Calculated properties

Task: estimate the G0W0@r2SCAN + r2SCAN relaxation energies result for Be substituting for Ge in rutile germania (space group P4_2/mnm) (remark: may be too deep; the host's gap may be too narrow; the carriers probably lie mostly on the host's atoms; not converged with the cell's size; not checked against measurements).
Answer: charge-state transition level (0/-1) referenced to the VBM 0.79 eV and charge-state transition level (-1/-2) referenced to the VBM 0.99 eV

Q: What does r2SCAN ΔSCF on r2SCAN+rVV10 geometries give for a surface Ga atom (bonded to 5 O; 1.7 Å below the adsorbate-free surface's top heavy atom) beside reacted SiHMe3 (split into C3H9Si (on O) and H (on Ga)) on clean β-Ga2O3(010) surface (coverage 0.73 per nm²) (remark: its lab check passed, but had no case like this; the surface is metastable, as it has a lower form; other products may be lower)?
A: The binding energy offset of the gallium 2p3/2 photoemission peak from the substrate's own peak is 0.05 eV, the initial-state contribution to the Ga 2p3/2 core-level shift relative to the substrate peak is 0.05 eV and the ΔBE_final(Ga 2p3/2) vs. substrate peak is 0.00 eV.

Q: What does dielectric-dependent range-separated hybrid r2SCAN give for Ni on W's site beside an adatom of H in free-standing monolayer 2H-WS2?
A: The charge state with the lowest formation energy at midgap EF is 0.00 e, the maximum stable defect charge q_max is 1 e and the lowest stable charge state is -1 e.

Q: What does r2SCAN on HSE06 geometries give for a pair made of a Si vacancy defect and P substituting for Si in 3C-silicon carbide (3C polytype, charge -1, spin 1, about Cs symmetry, nucleus: C with 3 Si at 1.82 to 1.83 Å, 3.32 Å from the atom with the most spin)?
A: The spin density integrated over the atom's Voronoi cell is 0.512 electrons.

Q: What does r2SCAN meta-GGA give for a pair made of a Mg vacancy defect and Al substituting for Mg in rock-salt magnesia (charge -1, atom: O with 1 Al at 1.90 Å and 4 Mg at 2.00 to 2.20 Å, 1.9 Å from the defect)?
A: The net Bader charge on O in the ground state is -1.66 e and the O Bader charge variation ΔQ with respect to the perfect lattice is 0.01 e.

Q: What does optB88-vdW//rev-vdW-DF2 give for the reaction IrO(hfac)* → Ir(hfac)* + O* on the iridium (100) surface (hfac: hexafluoroacetylacetonate) (remark: the same calculation in rev-vdW-DF2 missed its lab check; the barrier may be far too high, as the path may not begin at the reactant's lowest pose)?
A: The Ea from the adsorbed reactant is 0.73 eV.

Q: What does transition-state theory on r2SCAN+rVV10 give for the etch step (*Ge)(*GeH)2Ge• + SF4(g) → (*Ge)(*GeH)2GeF + SF3(g) (the dangling bond taking F from SF4) on H-terminated Ge(110) (one H per surface Ge atom) (1.36 nm² cell) (remark: this method missed its lab check on barriers; semilocal DFT tends to lower or remove radicals' barriers)?
A: The log10(r/s⁻¹) for barrier crossing per vacant site from the gas at 1 Torr and 25 °C is 1.5, the log10(r/s⁻¹) for barrier crossing per vacant site from the gas at 1 Torr and 250 °C is 1.6, the log10(r/s⁻¹) for barrier crossing per vacant site from the gas at 1 Torr and 600 °C is 1.9, the log₁₀[k(25 °C)/s⁻¹] for reaction from the adsorbed complex is 5.9, the log₁₀[k(250 °C)/s⁻¹] for reaction from the adsorbed complex is 8.9 and the log₁₀[k(600 °C)/s⁻¹] for reaction from the adsorbed complex is 10.5.

Q: What does HSE06 hybrid DFT give for Hf on Al's site next to Hf on Al's site in wurtzite AlN (space group P63mc) (charge -1, spin 1/2, about Cs symmetry, nucleus: Al with 4 N at 1.83 to 1.91 Å, 3.01 Å from the atom with the most spin) (remark: the isotropic part lacks core polarization)?
A: The a_iso(²⁷Al) is 9.45 MHz and the ²⁷Al dipolar hyperfine coupling b (A∥ = a_iso + 2b) is 1.49 MHz.